With r2SCAN shifted to the HSE06 gap, we obtain for Rb2Ag2F7 [P-1, #2] a linear absorption coefficient (direct transitions, 589 nm) of 8.4 per μm and a theoretical maximum power conversion efficiency of a 0.5 μm thick solar cell from direct absorption of 14.8 %.
Calculations on TeAt3 [C2/m, #12] with r2SCAN+rVV10 shifted to the HSE06 gap yield a linear absorption coefficient (direct transitions, 589 nm) of 34 per μm.
Calculations on Tl2Ag(CO3)2 [C2/m] with r2SCAN shifted to the HSE06 gap yield a linear absorption coefficient (direct transitions, 589 nm) of 39 per μm.
With r2SCAN shifted to the HSE06 gap, we obtain for Cs2AmO4 [I4/mmm, #139] a linear absorption coefficient (direct transitions, 589 nm) of 2.3 per μm.
Calculations on Cu5MnBr12 [C2/m, #12] with r2SCAN+U+rVV10 shifted to the HSE06 gap yield a linear absorption coefficient (direct transitions, 589 nm) of 20 per μm.
Calculations on Ca2N2I [C2/c, #15] with r2SCAN shifted to the HSE06 gap yield a linear absorption coefficient (direct transitions, 589 nm) of 29 per μm.
Calculations on Ba2EuCl7 [P2_1/c, #14] with r2SCAN+rVV10 shifted to the HSE06 gap yield a linear absorption coefficient (direct transitions, 589 nm) of 7.8 per μm.
Calculations on Cs2HgTl2Te2 [C2/m] with r2SCAN+rVV10 shifted to the HSE06 gap yield a linear absorption coefficient (direct transitions, 589 nm) of 18 per μm and a theoretical maximum power conversion efficiency of a 0.5 μm thick solar cell from direct absorption of 17.9 %.